Calculated properties

Crystal; Case; Functional; Remark; Result
interstitial H near SiO2 on Si-strained Si0.75Ge0.25(110); 0.1 Å into the Si0.75Ge0.25 from interface 2, bonded to 1 O at charge +1, bonded to 1 Si at charge -1; HISS; "one site in one model; a metastable level in HSE06; the same calculation in HSE06 missed its lab check"; transition level above valence band of Si0.75Ge0.25 (0/-1) 0.47 eV
silicon dangling bond backed by one germanium, one oxygen and one silicon atom near the interface of HfO2/SiO2 on Si0.75Ge0.25(001) strained to the silicon lattice; 0.6 Å into the Si0.75Ge0.25 from interface 1, the upper (001) face of Si0.75Ge0.25 against SiO2; HISS; "one site in one model; the same calculation in HSE06 failed its lab check on Si and SiC"; transition level above valence band of Si0.75Ge0.25 (+1/0) 0.34 eV